Simulation summary

[r²SCAN] LiBePO4 (Pna21): V/N = 9.8 Å³ per atom